diffusion of the interstitial Al along the Σ3 (111)[1-10] symmetric tilt grain boundary in rock-salt TiN / r2SCAN (remark: not checked against measurements) / ΔE_m ([1-10]) 1.73 eV / ΔE_m ([11-2]) 1.73 eV / lowest-direction migration energy relative to bulk -0.16 eV / migration barrier in the easiest direction minus the bulk's, plus the segregation energy -0.38 eV
alpha-Al2O3 in R-3c, F on O's site, net spin 1 μB at charge 0 and 0 μB at charge -1 / DD-r2SCAN (remark: one charge is never the lowest (negative U); it has rearranged away from the named sites; one vibration describes it poorly; such values missed their lab check) / HR factor, q = 0, starting at the q = -1 geometry 70 / effective phonon energy at charge 0, 0/-1 configuration coordinate 37 meV / HR factor, q = -1, starting at the q = 0 geometry 47 / effective phonon energy at charge -1, 0/-1 configuration coordinate 38 meV / spectral width of the emission at T = 0 K (h⁺ capture, initial q = -1) 0.74 eV
the reaction NH3* → NH2* + H* on Rh(100) / rev-vdW-DF2 (remark: not checked against measurements) / Δ_rE for separately adsorbed species -0.17 eV
monoclinic ZrO2, Cl substituting for O neighboring F at an interstitial site (Cl_O–F_i), charge -1, spin 1/2, on the O site with 3 Zr at a mean 2.09 Å, about C1 symmetry, nucleus: Zr with 7 O at 2.06 to 2.28 Å, 3.16 Å from the atom with the most spin / r2SCAN on HSE06 geometries (remark: hardly checked against measurements for such a metal; the orbital term is left out, and may be large; the isotropic part lacks core polarization; in a test radical the isotropic part was over 25% off the all-electron value) / ⁹¹Zr dipolar hyperfine term T (A∥ = a_iso + 2T) -5.00 MHz
hydroxylated anatase TiO2(001), with 4.7 terminal OH per nm², C atom (bonded to 2 C and N) of intact adsorbed aniline, coverage 0.78 per nm² / r2SCAN ΔSCF on r2SCAN+rVV10 geometries (remark: not checked against measurements; the real surface's full reconstruction is left out) / C 1s core-level shift relative to C bonded to N and 2 C in gas-phase aniline -0.03 eV / initial-state part of the C 1s shift (relative to C bonded to N and 2 C in gaseous aniline) 1.22 eV / final-state (screening) part of the C 1s shift (relative to C bonded to N and 2 C in gaseous aniline) -1.25 eV
TiSi2 in Cmcm, Sc substituting for Ti (Sc_Ti) / RPBE on r2SCAN geometries (remark: not checked against measurements) / dissolution energy of Sc with elemental bulk Sc and Ti as reference states 0.19 eV
the gas-phase protolysis AlH2F + H2 → AlH3 + HF / ωB97X-D3(BJ) / entropy change of the reaction at 298 K and 1 bar 9.3 J/(mol K) / ZPE correction to ΔH_rxn 6.4 kJ mol⁻¹
Ge-I, substitutional Mn atom (Mn_Ge), at the measured lattice, charge -2, spin 5/2, about Td symmetry, nucleus: Ge with 3 Ge at 2.43 to 2.44 Å and 1 Mn at 2.46 Å, 2.46 Å from the atom with the most spin, mean of 4 alike / HSE06 (remark: the isotropic part lacks core polarization) / ⁷³Ge A-tensor principal component with the smallest absolute value 3.98 MHz / ⁷³Ge A-tensor principal component (second largest in magnitude) 3.98 MHz / ⁷³Ge principal hyperfine coupling constant (largest in magnitude) 4.71 MHz
aqueous cleavage of the Si-Si bond of SiH(OSiH3)(SiH3)-SiH3 (a cluster model of silicon's native oxide) by acid hydrolysis with H3O⁺, direct mechanism with no adduct intermediate, 3 additional explicit waters, etchant concentration 1 mol/L / ωB97M-V/SMD//B3LYP-D4 (remark: this method missed its lab check; probably too high, as the hydronium must stay beside the bond) / electronic energy of the entrance-channel complex relative to the separated-reactant asymptote -24.8 kJ mol⁻¹ / electronic energy of the transition state relative to the separated reactants (Si-O forms, Si-Si breaks and 2 H transfers) 98.1 kJ/mol / E_elec(PC) rel. to isolated reactants -110.8 kJ mol⁻¹
Ni2Si in Pnma, Pt on Si's site / optB86b-vdW on r2SCAN geometries (remark: not checked against measurements) / dissolution energy of Pt with elemental bulk Pt and Si as reference states 1.75 eV
4H-SiC in P6_3mc, Ti substituting for Si neighboring H at an interstitial site (Ti_Si–H_i), 4H polytype, charge -1, on the Si site with 4 C at 1.88 to 1.89 Å, atom: Ti with 1 H at 1.74 Å and 4 C at 2.02 to 2.09 Å, part of the defect / r2SCAN / net Bader charge on Ti in the ground state 1.78 e
MoSi2 in P6222, C40 structure, in tension along [0001], other stresses relaxed / r2SCAN (remark: treated as a metal, though r2SCAN gives it a small gap) / transverse strain along [2-1-10] at 1% tensile strain -0.2 % / transverse strain along [2-1-10] at 2.5% tensile strain -0.6 % / transverse strain along [2-1-10] at 5% tensile strain -1.1 % / transverse strain along [2-1-10] at 7.5% tensile strain -1.6 % / transverse strain along [2-1-10] at 10% tensile strain -2.0 % / transverse strain along [2-1-10] at 12.5% tensile strain -2.4 %
HfZrO4 in Pc, W substituting for Hf neighboring H at an interstitial site (W_Hf–H_i), polar orthorhombic phase, Hf and Zr in alternate (001) planes, charge -1, C1 symmetry, local vibrational mode: the 3rd highest of 3 / r2SCAN / fraction of the mode's kinetic energy localized on the defect's H atom 0.87 / squared amplitude of the normalised mass-weighted eigenvector on one O atom at a distance of 2.11 Å from the defect H 0.06
MgO in Fm-3m, Ge substituting for Mg (Ge_Mg), total spin moment of 1 μB in the +1 charge state and 0 μB in the 0 charge state / HISS + one-dimensional multiphonon theory with HSE06 coupling (remark: one charge is never the lowest (negative U); other routes probably dominate; such values missed their lab check badly, and real capture can be far faster) / direct multiphonon electron capture cross-section at 300 K, charge state +1 6e-16 cm²
monoclinic HfO2 in P2_1/c, C substituting for O neighboring La substituting for Hf (C_O–La_Hf), O sublattice position coordinated by 4 Hf atoms, mean separation 2.20 Å, total spin magnetization 1 μB (charge state 0), 0 μB (charge state -1) / r2SCAN / configuration coordinate displacement ΔQ for the 0/-1 transition 2.79 amu^½ Å / largest shift in atomic position between the relaxed 0 and -1 charge states 0.14 Å
HfSiO4 in I4_1/amd, F substituting for O neighboring Ti substituting for Hf (F_O–Ti_Hf), charge +1, atom: Hf with 7 O at 2.04 to 2.33 Å and 1 F at 2.22 Å, 2.2 Å from the defect / r2SCAN ΔSCF (remark: such values missed their lab check, which had only other elements; the frozen core may make Hf's shifts 10 to 20% too large) / Hf 4f XPS chemical shift relative to the defect-free host 0.54 eV / initial-state component of the hafnium 4f XPS chemical shift, referenced to the defect-free host 0.55 eV / final-state contribution to the Hf 4f core-level shift relative to the perfect crystal -0.01 eV
SiH3(NMe2) adsorbed on AlN(10-10), with one OH on each top Al and one H on each top N, not dissociated, surface concentration 1.08E14 cm-2 / HSE06-D3//r2SCAN+rVV10 (remark: not checked against measurements; the surface is metastable, as it has a lower form) / energy of adsorption, negative when adsorption is favorable -0.60 eV
gaseous InMe2(CH2tBu), name: dimethyl(neopentyl)indium / G0W0@ωB97X-D3(BJ)//ωB97X-D3(BJ) (remark: not checked against measurements) / ionisation energy of occupied level 14, counted from the highest, degenerate levels grouped 22.2 eV / ionisation energy of occupied level 15, counted from the highest, degenerate levels grouped 23.6 eV / ionisation energy of occupied level 16, counted from the highest, degenerate levels grouped 23.7 eV / ionisation energy of occupied level 17, counted from the highest, degenerate levels grouped 25.6 eV
Pd2Al3 in P-3m1, (10-10) surface, D513 structure, 18.2 Å slab, relaxed in the 1×1 cell, cut between atomic planes 1.22 Å apart, with Al outermost on one side and Pd and Al on the other, on the side cut with Al outermost, for the outermost Al atom / r2SCAN / z − z_bulk (z along the outward surface normal) -0.07 Å / lateral displacement relative to the bulk-terminated position 0.35 Å / QTAIM atomic charge 1.27 e / shortest aluminum-palladium distance 2.398 Å
zincite (ZnO), Ag substituting for Zn neighboring In substituting for Zn (Ag_Zn–In_Zn), charge +1, spin 1/2, about C1 symmetry, nucleus: In with 4 O at 2.01 to 2.06 Å, part of the defect, 3.55 Å from the atom with the most spin / r2SCAN on HSE06 geometries (remark: rough, as it's sensitive to the k-mesh; the isotropic part lacks core polarization) / ¹¹⁵In isotropic hyperfine constant -6.44 MHz / anisotropic ¹¹⁵In hyperfine interaction constant b (A∥ = a + 2b) -0.28 MHz
Al at the coincidence interface of Ru(0001) with TiN(001), one solute atom per 1.01 nm², matched at 16:11 surface cells, rotated by 4.3°, TiN strained by 3.1% and -0.2% / r2SCAN (remark: not checked against measurements; an idealized interface, with no sites tried inside the TiN) / E_seg,min (from a bulk Ru substitutional site, negative if bound) -0.60 eV
SiH3N(CH3)2 adsorbed on Sc/Si-terminated ScSi(010) (axes c < a < b) / rev-vdW-DF2 (remark: this method missed its lab check on binding energies; some starts fell apart, so it may be short-lived) / ΔG_ads (harmonic approximation, 200 °C, 10 Pa) -0.31 eV / ΔG_ads (harmonic approximation, 300 °C, 10 Pa) -0.01 eV / ΔG_ads (harmonic approximation, 400 °C, 10 Pa) 0.28 eV
amorphous GaZnO_x (Ga/Zn = 1/2), O atom (bonded to 3 Ga; 2.34 Å from the defect) at an O vacancy holding two H (charge +2; as one H on metal and a hydroxyl; the missing O was bonded to 2 Ga and 1 Zn; nearest metals Ga at 1.9 Å, Ga at 1.9 Å, Ga at 2.9 Å, Zn at 3.0 Å and Zn at 3.3 Å) / LAK on r2SCAN geometries (remark: such values missed their lab check; a learned potential made the glass) / ¹⁷O NMR quadrupolar coupling parameter C_Q 6.03 MHz
amorphous SiO2 with 4.1 F/nm², ligand transfer F* + Ga(CH3)3 → CH3* + GaF(CH3)2, which hands CH3 to a top Si atom (originally bonded to 3 O and 1 F), simulation cell with a 1.45 nm² cross-section parallel to the surface / rev-vdW-DF2//r2SCAN+rVV10 (remark: not checked against measurements; one patch of a glass that a learned potential made; the surface is metastable, as it has a lower form) / reactant adsorption energy before reaction (negative means binding) -0.51 eV / reaction energy at infinite separation of both reactants and products -0.03 eV / reaction energy to the adsorbed products, referenced to the separated reactants, excluding desorption -0.47 eV / ΔE_des of the gaseous product 0.45 eV
Ta in Im-3m, one nitrogen atom captured by a single vacancy / r2SCAN (remark: not checked against measurements) / log10 of the vacancy-to-host-atom ratio at which half of the nitrogen is trapped at 100 °C -5.2 / log10 of the vacancy-to-host-atom ratio at which half of the nitrogen is trapped at 400 °C -3.3 / log10 of the vacancy-to-host-atom ratio at which half of the nitrogen is trapped at 800 °C -2.4
clean (010) face of orthorhombic NiSi (Pnma, shortest axis b), intact adsorbed RuCp2, adsorbate coverage of 0.89 per nm² / r2SCAN on r2SCAN+rVV10 geometries (remark: the thin slab distorts; the surface is metastable, as it has a lower form; partly dissociated, with a bond stretched by over 18%) / work function Φ of the adsorbate/substrate system 3.70 eV
clean Si(001)-2×1, band of the wag of SiH2 bonded to C and Si (mixed with the rock of CH3 bonded to Si; Si-C stretch of CH3 bonded to Si; one mode per cell) at the reacting site after the step SiH3CH3(g) → SiH2CH3* + H* (at the two atoms of one dimer (bare Si and bare Si)), 2.4 nm² cell / rev-vdW-DF2 (remark: not checked against measurements; the product may have lower forms) / integrated IR absorption intensity per cell, polarised along the surface normal 8.6 km/mol
Sb-doped GaN (P63mc, 1.39% of N sites substituted, 6.1×10²⁰ cm⁻³), neutral dopants in a periodic supercell, undoped r2SCAN lattice parameters, without SOC / TASK on r2SCAN geometries (remark: not checked against measurements) / host-core-aligned shift of the valence band maximum (VBM) with doping -0.106 eV / spectral weight retained by the valence band edge 82 % / fraction of the valence band edge state on antimony 1.6 % / conduction-band shift ΔE_c relative to the undoped crystal, aligned at the host cores 0.021 eV / remaining spectral weight at the bottom of the conduction band 96 % / fraction of the conduction band edge state on antimony 0.5 %
CH3NCH2 adsorbed on the Si-terminated NbSi2(10-12) surface precovered with 13.7 Si atoms/nm², 1.53 nm² of surface per periodic cell / r2SCAN+rVV10//rev-vdW-DF2 (remark: the same calculation in rev-vdW-DF2 missed its lab check on clean surfaces; the surface itself rearranges; the layer rearranges into a lower form than its reference) / E_ad (negative = bound) -2.13 eV / ΔΔE_ads vs. clean surface (positive = weaker binding) -0.16 eV
amorphous In-Ga-Zn oxide (In:Ga:Zn = 2:3:1), O atom (bonded to 2 In and 2 Zn; 3.19 Å from the defect) at an O vacancy holding one H (charge +1; as H on metal; the missing O was bonded to 1 In, 2 Ga and 1 Zn; nearest metals Ga at 1.8 Å, Zn at 2.2 Å, In at 2.4 Å, Ga at 3.1 Å and Zn at 3.5 Å) / LAK on r2SCAN geometries (remark: such values missed their lab check; a learned potential made the glass; includes a lasting rearrangement of the glass) / ¹⁷O NMR quadrupolar coupling parameter C_Q -3.16 MHz
the reaction Zr(CH3O)(MeCp)2(CH3)* + H* → Zr(CH3O)(MeCp)2* + CH4* on Si-terminated ZrSi2(021) (axes c < a < b) / harmonic transition-state theory on r2SCAN+rVV10//rev-vdW-DF2 (remark: the same calculation in rev-vdW-DF2 missed its lab check on barriers; the saddle is only one stage's, and another may be higher; DFT didn't follow the whole path) / log10 of the forward rate constant in s⁻¹ at 200 °C, per site at unit coverages -5.3 / log10 of the forward rate constant in s⁻¹ at 300 °C, per site at unit coverages -1.9 / log10 of the forward rate constant in s⁻¹ at 400 °C, per site at unit coverages 0.4 / log10(k_rev/s⁻¹) at 300 °C, per site at unit coverages -5.3
amorphous multicomponent oxide with In, Ga and Zn cations in a mole ratio of 1:4:1, O atom (bonded to 1 In, 1 Ga and 1 Zn; 3.66 Å from the defect) at an O vacancy holding one H (charge +1; as H on metal; the missing O was bonded to 1 In, 1 Ga and 1 Zn; nearest metals Ga at 1.9 Å, In at 2.1 Å, Zn at 2.2 Å, Ga at 3.5 Å and Zn at 3.6 Å) / LAK on r2SCAN geometries (remark: such values missed their lab check; a learned potential made the glass) / ¹⁷O NMR quadrupolar coupling parameter C_Q 4.41 MHz